When Co3Ga2Ge (Cmmm) is calculated with r²SCAN, the imaginary part of the dielectric constant due to interband transitions at 3 eV is 8.6 and the imaginary part of the dielectric constant due to interband transitions at 5 eV is 14.
We ran r²SCAN on Cu5Sb (Cmmm) and found that its imaginary part of the dielectric constant due to interband transitions at 3 eV is 12 and its imaginary part of the dielectric constant due to interband transitions at 5 eV is 7.3.
We ran r²SCAN on LaScGa2 (Fm-3m) and found that its imaginary part of the dielectric constant due to interband transitions at 0.5 eV is 7.0, its imaginary part of the dielectric constant due to interband transitions at 0.75 eV is 24, its imaginary part of the dielectric constant due to interband transitions at 1 eV is 35, its imaginary part of the dielectric constant due to interband transitions at 1.25 eV is 43, its imaginary part of the dielectric constant due to interband transitions at 1.5 eV is 40 and its imaginary part of the dielectric constant due to interband transitions at 2 eV is 26.
We ran r²SCAN on CaIrAs (I41md) and found that its imaginary part of the dielectric constant due to interband transitions at 0.5 eV is 55, its imaginary part of the dielectric constant due to interband transitions at 0.75 eV is 37, its imaginary part of the dielectric constant due to interband transitions at 1 eV is 25, its imaginary part of the dielectric constant due to interband transitions at 1.25 eV is 26, its imaginary part of the dielectric constant due to interband transitions at 1.5 eV is 23 and its imaginary part of the dielectric constant due to interband transitions at 2 eV is 13.
When Pd5Ag6 (C2/m) is calculated with r²SCAN, the imaginary part of the dielectric constant due to interband transitions at 3 eV is 9.5 and the imaginary part of the dielectric constant due to interband transitions at 5 eV is 4.4.
When HfZr2O (Pnna) is calculated with r²SCAN, the imaginary part of the dielectric constant due to interband transitions at 3 eV is 14 and the imaginary part of the dielectric constant due to interband transitions at 5 eV is 7.7.
We ran r²SCAN on LaAuGe3 (Cmcm) and found that its imaginary part of the dielectric constant due to interband transitions at 0.5 eV is 77, its imaginary part of the dielectric constant due to interband transitions at 0.75 eV is 34, its imaginary part of the dielectric constant due to interband transitions at 1 eV is 27, its imaginary part of the dielectric constant due to interband transitions at 1.25 eV is 28, its imaginary part of the dielectric constant due to interband transitions at 1.5 eV is 31 and its imaginary part of the dielectric constant due to interband transitions at 2 eV is 23.
When Ag4Zn8Ge (Pmm2) is calculated with r²SCAN, the imaginary part of the dielectric constant due to interband transitions at 3 eV is 9.9 and the imaginary part of the dielectric constant due to interband transitions at 5 eV is 3.1.